Computed values

With r2SCAN, we obtain for B15Mg4Ni [P1, #1] (two widely spaced dopants) a shortest Ni–Ni distance of 3.710 angstrom.